{"formula": "orthorhombic Al4ZnAg2Pd", "sg": "Amm2", "case": "ε_biax = +0.8% in the (010) plane", "xc": "DFT (PBEsol)", "volume [Å³ per atom]": 15.8}